Crystal & Space group & Functional & Result \\
\hline
La$_{2}$Rh$_{6}$GeB & Pmmn, orthorhombic & DFT (r2SCAN) & average Bader volume per La atom 19.6 Å3; average Bader volume per Rh atom 18.7 Å3; average Bader volume per Ge atom 13.8 Å3; average Bader volume per B atom 6.5 Å3 \\
InB$_{3}$O$_{6}$ & C2, monoclinic & DFT (r2SCAN) & average Bader volume per In atom 12.9 Å3; average Bader volume per B atom 1.5 Å3; average Bader volume per O atom 16.5 Å3 \\
K$_{4}$PuO$_{6}$ & R-3c, rhombohedral & DFT (r2SCAN) & average Bader volume per K atom 20.1 Å3; average Bader volume per Pu atom 12.2 Å3; average Bader volume per O atom 17.3 Å3 \\
Y$_{4}$RuCu$_{2}$Zn & R-3m, rhombohedral & DFT (r2SCAN) & average Bader volume per Y atom 16.3 Å3; average Bader volume per Ru atom 29.7 Å3; average Bader volume per Cu atom 23.4 Å3; average Bader volume per Zn atom 25.9 Å3 \\
Hf$_{5}$ZrC$_{4}$ & C2/m, monoclinic & DFT (r2SCAN) & average Bader volume per Hf atom 16.2 Å3; average Bader volume per Zr atom 11.4 Å3; average Bader volume per C atom 14.4 Å3 \\
Sc$_{2}$Co$_{2}$Sn & Immm, orthorhombic & DFT (r2SCAN) & average Bader volume per Sc atom 11.6 Å3; average Bader volume per Co atom 19.0 Å3; average Bader volume per Sn atom 25.2 Å3 \\
Ba$_{8}$Bi$_{3}$SbBr$_{4}$ & R-3m, rhombohedral & r²SCAN+rVV10 & average Bader volume per Ba atom 31.6 Å3; average Bader volume per Bi atom 61.0 Å3; average Bader volume per Sb atom 59.4 Å3; average Bader volume per Br atom 44.8 Å3 \\
Rb$_{2}$BaSrCl$_{6}$ & P2$_{1}$/c, monoclinic & r²SCAN+rVV10 & average Bader volume per Rb atom 29.3 Å3; average Bader volume per Ba atom 27.2 Å3; average Bader volume per Sr atom 18.6 Å3; average Bader volume per Cl atom 38.9 Å3 \\